Calculated properties

Ge monovacancy in the vicinity of the Si0.75Ge0.25(110)/SiO2 interface with Si0.75Ge0.25 epitaxially strained to Si, 4.6 Å into the Si0.75Ge0.25 from interface 2, site bonded to 4 Si by DFT (r2SCAN) (remark: one site in one model; one charge is only metastable; a nearby site is lower; a lower state of another sort isn't counted; includes a wider rearrangement of the stack; the carrier is trapped on other atoms nearby; its rebonding leaves an atom further out short of a bond; the same calculation in HSE06 missed its lab check) => ε(0/-1) − E_VBM, Si0.75Ge0.25 1.60 eV, ε(-1/-2) − E_VBM, Si0.75Ge0.25 -1.32 eV